DFT results

Formula, Case, Method, Remark, Energy (enthalpy) relative to AbbA BccB stacking [meV per unit cell], Distance from the top atomic plane of the lower layer to the bottom atomic plane of the upper layer [Å]
R-type InSe bilayer shifted halfway from AbbA BccB to AbbA CaaC stacking, "out-of-plane pressure of 8 GPa, stacking labeled bottom to top, anions in uppercase", DFT (LDA), not checked against measurements, 117.12, 2.434